Simulation summary

According to r²SCAN, BaTcRuB2 (space group I-4m2, no. 119) has a mass per unit volume of 6.44 g/cm3, a cohesion energy of 5.65 eV/atom and an electronic density of states at the Fermi level N(E_F) of 0.561 per eV per atom.